Calculations on the reaction O-H* + O-BCl2* → (O)2BCl* + HCl (later ligand exchange; following O-H* + BCl3 → O-BCl2* + HCl; the grafted B is bonded to one O and one OH of the surface) on amorphous SiO2 with 4.1 OH per nm² (1.45 nm² cell) with r2SCAN+rVV10 (remark: not checked against measurements; one patch of a glass that a learned potential made) yield an E$_{rxn}$ to fully separated products of -0.03 eV, a reaction energy, final state = products on the surface before desorption of -0.30 eV and an energy of desorption of the gaseous product of 0.27 eV.
Calculations on the reaction HfCp2Cl2 → Hf(C5H5)Cl2* + C5H5* (HfCp2Cl2 = dichlorobis(cyclopentadienyl)hafnium) on bare Ru(0001) (1.01 nm² cell) with rev-vdW-DF2//r2SCAN+rVV10 (remark: not checked against measurements) yield a reaction energy with the products still adsorbed, referenced to the separated reactants of -3.50 eV.
With rev-vdW-DF2, we obtain for the reaction Al(C2H5)3I* → Al(C2H5)3* + I* on Al/Sc-terminated Al3Sc(111) (remark: this method puts whole depositions too far uphill) a surface reaction energy ΔE, each adsorbate in its own cell of -0.44 eV.
Calculations on the reaction Mo(PhEt)2 → C16H19Mo* + H* (by C-H scission; Mo(PhEt)2 = bis(ethylbenzene)molybdenum) at a full inhibitor layer of acetylacetone (enol) (bound by Hacac → C5H7O2* + ½ H2; 2.7 per nm²) on bare W(110) (1.48 nm² cell) with rev-vdW-DF2//r2SCAN+rVV10 (remark: not checked against measurements) yield a reaction energy with the products still adsorbed, referenced to the separated reactants of 0.91 eV.
With r2SCAN+rVV10, we obtain for the reaction [C3H7O]* + MoO2Cl2 → Cl* + [C3H7O]MoO2Cl at a full inhibitor layer of isopropanol (bound by iPrOH + OH* → C3H7O* + H2O; 3.6 per nm²) on non-crystalline Al$_2$O$_3$ with 7.2 surface OH groups per square nanometer (1.11 nm² periodic slab model) (remark: not checked against measurements; one patch of a glass that a learned potential made; the slab has a lower form) a ΔE$_{rxn}$ (separated reactants → separated products) of 0.24 eV.
With RPBE//rev-vdW-DF2, we obtain for the reaction RuO2* → RuO* + O* on Al-terminated RuAl(100) precovered with 20.5 O per nm² (1.07 nm² cell) (remark: this method puts whole depositions too far uphill; the surface itself rearranges; the layer rearranges into a higher form than its reference, and a lower one may exist; an adsorbed state may be short-lived; the layer has a lower arrangement that the search missed; may include a further rebuilding of the surface) a surface reaction energy ΔE, each adsorbate in its own cell of -3.61 eV.
Calculations on MoOCl$_2$(ad) → MoOCl(ad) + Cl(ad) on β-Mo$_2$N(001) (Mo/N-terminated) with rev-vdW-DF2 (remark: this method puts whole depositions too far uphill) yield a surface reaction energy ΔE, each adsorbate in its own cell of -0.55 eV.
Calculations on the reaction [C4H9S]* + InMe3 → Me* + [C4H9S]InMe2* (InMe3 = trimethylindium) at a full inhibitor layer of butanethiol (bound by BuSH → C4H9S* + ½ H2; 5.9 per nm²), less one molecule per cell, on clean Mo(110) (1.54 nm² periodic slab model) with r2SCAN+rVV10 (remark: not checked against measurements; other bonds change too; the separated products may be too high) yield a ΔE$_{rxn}$ (separated reactants → separated products) of 1.74 eV.
Calculations on the reaction O-H* + HfCl4 → O-HfCl3* + HCl at a full inhibitor layer of butylphosphonic acid (bound by BuPO3H2 + OH* → PC4H10O3* + H2O; 4.5 per nm²), less one molecule per cell, on monoclinic ZrO$_2$($\bar{1}$11), hydroxylated (4.5 bridging OH per nm²) (1.33 nm² periodic slab model) with optB88-vdW//r2SCAN+rVV10 (remark: not checked against measurements; other bonds change too; the reference layer relaxed to a lower form; the separated products may be too high) yield a ΔE$_{rxn}$ (separated reactants → separated products) of -0.06 eV.
Calculations on the etch step (*N)SiF3 + COF2(g) → *N(COF) + SiF4(g) (COF2 breaking the last Si-N back bond; once the site has reacted with 2 HF) on amorphous Si$_3$N$_4$ terminated with 4.3 F atoms and 4.3 NH groups per nm² (Si site, reactant r(Si-F) = 1.57, 1.58, 1.58 Å and r(Si-N) = 1.67 Å, rupture of the 1.67 Å bond, A$_{cell}$ = 1.16 nm²) with RPBE//r2SCAN+rVV10 (remark: not checked against measurements; its edge-sharing tetrahedra may be unusually reactive; one patch of a glass that a learned potential made; one site of one small amorphous model; the surface is metastable, as it has a lower form) yield a ΔE (separated reactants → separated products) of -1.03 eV, a relative energy of the adsorbed product state (separated reactants = 0) of -0.89 eV and a desorption energy E$_{des}$ of the volatile product of -0.14 eV.
With RPBE//rev-vdW-DF2, we obtain for CHCHC* decomposition to CHC* + CH* on an Si-terminated PtSi(011) slab with axes labelled so that b < a < c (remark: not checked against measurements; the surface itself rearranges) a surface reaction energy ΔE, each adsorbate in its own cell of 0.49 eV.
Calculations on the reaction AsH3 → AsH2* + H* (opening one of the surface's Si-Si bonds) on 2×1-reconstructed Si(100) with both atoms of each dimer terminated by one Cl apiece (1.18 nm² periodic slab model) with ωB97M-V//r2SCAN+rVV10 (remark: not checked against measurements) yield a reaction energy with the products still adsorbed, referenced to the separated reactants of 0.17 eV.